First-principles data

CH$_{3}$NCH$_{2}$/RuAl(110) with mixed Al/Ru termination by RPBE//rev-vdW-DF2 (remark: the same calculation in rev-vdW-DF2 missed its lab check) → adsorption energy, with more negative values meaning stronger binding -0.85 eV, formation energy taking CH$_{4}$(g), NH$_{3}$(g) and H$_{2}$(g) as reference states 2.47 eV
AlEt3 adsorbed on Si0.5Ge0.5(100)-(2×1), with one Cl on each dimer atom, coverage 0.82 per nm², intact by ωB97M-V//r²SCAN+rVV10 (remark: not checked against measurements; one random arrangement of the alloy; counts from the monomer, though the vapour can be largely dimers; at best metastable, as a reacted form is lower in r2SCAN+rVV10) → E$_{ad}$ (negative values indicate attraction to the surface) -0.66 eV
Cl on Al$_{3}$Ti(110), Al-terminated and precovered with 11.4 Cl adatoms/nm², supercell area of 1.4 nm² by r²SCAN+rVV10//rev-vdW-DF2 (remark: the same calculation in rev-vdW-DF2 missed its lab check on clean surfaces; the surface itself rearranges; the layer rearranges into a lower form than its reference; an adsorbed state may be short-lived; may include a further rebuilding of the surface) → adsorption energy, with more negative values meaning stronger binding -3.03 eV, change in E$_{ads}$ with respect to the pristine surface (positive = less strongly bound) 0.71 eV
Si$_{3}$H$_{8}$ on Si-terminated tetragonal MoSi$_{2}$(112) with 14.5 preadsorbed F atoms per nm², supercell area of 1.24 nm² by r²SCAN+rVV10//rev-vdW-DF2 (remark: the same calculation in rev-vdW-DF2 missed its lab check on clean surfaces; the surface itself rearranges; the layer rearranges into a lower form than its reference; may include a further rebuilding of the surface) → adsorption energy, with more negative values meaning stronger binding -0.61 eV, change in E$_{ads}$ with respect to the pristine surface (positive = less strongly bound) -0.08 eV
HBr adsorbed on Ge(100)-(2×1) with one SH and one H per dimer, all SH on the same side of the row, not dissociated, surface concentration 0.78E14 cm-2 by r²SCAN+rVV10 (remark: not checked against measurements) → E$_{ad}$ (negative values indicate attraction to the surface) -0.35 eV
trisilylamine adsorbed on bare bixbyite In2O3(111), coverage 0.56 per nm², intact by r²SCAN+rVV10 (remark: not checked against measurements; at best metastable, as a reacted form is lower in r2SCAN+rVV10) → E$_{ad}$ (negative values indicate attraction to the surface) -1.42 eV
Cl on NiSi$_{2}$(111), Si-terminated and precovered with 5.2 Cl adatoms/nm², supercell area of 1.15 nm² by r²SCAN+rVV10//rev-vdW-DF2 (remark: the same calculation in rev-vdW-DF2 missed its lab check on clean surfaces) → adsorption energy, with more negative values meaning stronger binding -3.41 eV, change in E$_{ads}$ with respect to the pristine surface (positive = less strongly bound) 0.26 eV
SiHMe3 adsorbed on fluorinated bixbyite Y2O3(111), with 3.1 bridging F per nm², coverage 0.52 per nm², intact by r²SCAN+rVV10 (remark: not checked against measurements) → E$_{ad}$ (negative values indicate attraction to the surface) -0.88 eV
NO adsorbed on a (110) molybdenum surface already carrying 2.3 acetylacetonate groups per square nanometer, 1.75 nm² cell, acac: acetylacetonate by rev-vdW-DF2 (remark: this method missed its lab check on clean surfaces; the layer has a lower arrangement that the search missed) → adsorption energy, with more negative values meaning stronger binding -3.63 eV
Ru(dmbd)(CO)3 adsorbed on Ru(10-15), dmbd: 2,3-dimethylbutadiene by optB88-vdW//rev-vdW-DF2 (remark: the same calculation in rev-vdW-DF2 missed its lab check) → adsorption energy, with more negative values meaning stronger binding -4.67 eV, ΔE$_{form}$ (ref. Ru(s), CH$_{4}$(g), H$_{2}$O(g), H$_{2}$(g)) 6.19 eV
SiH$_{4}$ on Si-terminated tetragonal WSi$_{2}$(112) with 14.5 preadsorbed O atoms per nm², supercell area of 1.24 nm² by rev-vdW-DF2 (remark: this method missed its lab check on clean surfaces; the surface itself rearranges; the layer has a lower arrangement that the search missed; may include a further rebuilding of the surface) → adsorption energy, with more negative values meaning stronger binding -0.34 eV
SiH3Cl adsorbed on Si-terminated TaSi2(10-12) precovered with 3.9 N(CH3)2 per nm², 1.53 nm² cell by optB88-vdW//rev-vdW-DF2 (remark: the same calculation in rev-vdW-DF2 missed its lab check on clean surfaces; a pose with a barely broken bond is lower; an adsorbed state may be short-lived) → adsorption energy, with more negative values meaning stronger binding -0.42 eV
Al(N(CH3)2)2(dmap) adsorbed on Al-terminated Ni2Al3(10-11), dmap: 1-dimethylamino-2-propoxide by optB88-vdW//rev-vdW-DF2 (remark: the same calculation in rev-vdW-DF2 missed its lab check) → adsorption energy, with more negative values meaning stronger binding -3.18 eV, ΔE$_{form}$, energy zero set by solid Al and CH$_{4}$, H$_{2}$O, NH$_{3}$ and H$_{2}$ gases 2.71 eV
Sc(N(CH3)2)3 adsorbed on Al/Sc-terminated Al3Sc(111) precovered with 3.4 CH3CH(CH2)CH3 per nm², supercell area of 2.03 nm² by r²SCAN+rVV10//rev-vdW-DF2 (remark: the same calculation in rev-vdW-DF2 missed its lab check on clean surfaces) → adsorption energy, with more negative values meaning stronger binding -0.87 eV
adsorbed Si$_{2}$H$_{6}$ on the silicon-terminated (111) surface of C54-phase TiSi$_{2}$ already bearing 5.9 iodine adatoms per square nanometer, supercell area of 1.36 nm² by rev-vdW-DF2 (remark: this method missed its lab check on clean surfaces; the layer has a lower arrangement that the search missed) → adsorption energy, with more negative values meaning stronger binding -0.39 eV
NH$_{2}$ on clean Ag(111), not dissociated, surface concentration 0.87E14 cm-2 by r²SCAN+rVV10 (remark: this method missed its lab check) → E$_{ad}$ (negative values indicate attraction to the surface) -1.90 eV
ZnEt2 adsorbed on bare α-Al2O3(1-102), not dissociated, surface concentration 0.82E14 cm-2 by rev-vdW-DF2//r²SCAN+rVV10 (remark: not checked against measurements) → E$_{ad}$ (negative values indicate attraction to the surface) -1.25 eV
SiHMe3 adsorbed on bare hexagonal La2O3(0001), not dissociated, surface concentration 0.83E14 cm-2 by RPBE-D3//r²SCAN+rVV10 (remark: not checked against measurements; at best metastable, as a reacted form is lower in r2SCAN+rVV10) → E$_{ad}$ (negative values indicate attraction to the surface) -0.39 eV
HCHO on CH$_{2}$CHCH$_{2}$-precovered Ir(111) (2.9 CH$_{2}$CHCH$_{2}$/nm²), supercell area of 1.03 nm² by optB88-vdW//rev-vdW-DF2 (remark: the same calculation in rev-vdW-DF2 missed its lab check on clean surfaces) → adsorption energy, with more negative values meaning stronger binding -0.98 eV
SiMe3Cl adsorbed on zinc-blende ZnS(110), with one H2S for each top Zn, a third of them split into SH and H, not dissociated, surface concentration 0.82E14 cm-2 by HSE06-D3//r²SCAN+rVV10 (remark: not checked against measurements) → E$_{ad}$ (negative values indicate attraction to the surface) -0.53 eV
OH on F-capped TiN(111), one full F layer on the next layer's N sites, not dissociated, surface concentration 1.08E14 cm-2 by rev-vdW-DF2 (remark: not checked against measurements; an idealized termination; at best metastable, as a reacted form is lower in r2SCAN+rVV10; a bond of the surface opens) → E$_{ad}$ (negative values indicate attraction to the surface) -3.24 eV
AsH3 adsorbed on fluorinated anatase TiO2(101), with 5.2 terminal F and 5.2 bridging F per nm², coverage 0.86 per nm², intact by RPBE-D3//r²SCAN+rVV10 (remark: not checked against measurements) → E$_{ad}$ (negative values indicate attraction to the surface) -0.23 eV
RhCl(CO)$_{2}$ on the Si-terminated RhSi(011) surface (MnP type, axes b < a < c) with a precoverage of 12.6 Si per nm², supercell area of 1.58 nm² by RPBE//rev-vdW-DF2 (remark: the same calculation in rev-vdW-DF2 missed its lab check on clean surfaces; the surface itself rearranges; an adsorbed state may be short-lived; it may split as it lands; the search may have missed a lower arrangement of the layer) → adsorption energy, with more negative values meaning stronger binding -1.77 eV, change in E$_{ads}$ with respect to the pristine surface (positive = less strongly bound) 0.23 eV
HI on Mo$_{3}$Si(110) with Si termination and an I precoverage of 6.7 per nm², supercell area of 1.35 nm² by r²SCAN+rVV10//rev-vdW-DF2 (remark: the same calculation in rev-vdW-DF2 missed its lab check on clean surfaces) → adsorption energy, with more negative values meaning stronger binding -0.30 eV